Calculated properties

Within r2SCAN+SOC, tetragonal magnesium platinum silver antimonide (MgPt4AgSb) (P4/mmm, #123) is found to have a mean atomic volume of 17.2 Å^3/atom. rhombohedral As3ScSe2Te4 (R3m, #160) was studied in BEEF-vdW, where its E_f equals -0.36 eV atom⁻¹. Within DFT-LDA, monoclinic zinc cadmium selenide (ZnCd2Se3) (Cc, #9) is found to have a mean atomic volume of 25.3 Å^3/atom. Within r2SCAN meta-GGA, orthorhombic B4Ba2CoIr2Rh (C222, #21) is found to have a softest optical mode frequency at q = 0 (negative if unstable) of 78.60 cm^-1. trigonal HfSe3TeV (P3m1, #156) was studied in r2SCAN+D3(BJ), where its E_f equals -0.98 eV atom⁻¹. Within r2SCAN meta-GGA, rhombohedral cadmium tin arsenide (CdSn2As2) (R-3m, #166) (+4.5% shear strain between [11-20] and [1-100]) is found to have a calculated band-gap energy of 0.00 eV. Sc4Se3STe2 (C2) was studied in PET-MAD-S 1.6 (machine-learned potential), where its compression modulus equals 46 GPa. tetragonal barium palladium indium silicide (BaPdInSi2) (I4mm, #107) was studied in LDA (VWN), where its density of electronic states g(E) within roughly 0.2 eV on either side of the Fermi level equals 0.349 states/eV per atom.